First-principles data

- zirconium silicon sulfide in P4/nmm, #129, -1% biaxial strain in the (110) plane: r2SCAN lowest optical phonon at the zone centre (negative if imaginary) 133.0 cm⁻¹